1. trigonal CaGaGeH (P3m1): GGA-PBE calculated largest energy gap near the Fermi level 0.493 eV, calculated energy of the lowest unoccupied state relative to the highest occupied state 0.493 eV
2. trigonal TiMoSe2Te2 (P3m1), neutral titanium vacancy (VTi), 24-atom cell: r2SCAN+rVV10 N(E) within ~0.4 eV of E_F 0.277 states/eV per atom
3. tetragonal intermetallic CuCoMnNi (P4mm): PET-OMat-S (machine-learned potential) V/N 11 Å3/atom
4. beta-Si3N4 (P63/m), (0001) surface, 7.3 Å film: PBE+D3 conduction band minimum below the vacuum level 3.9 eV [expt.: Si3N4 (amorphous): electron affinity = 2.1 eV]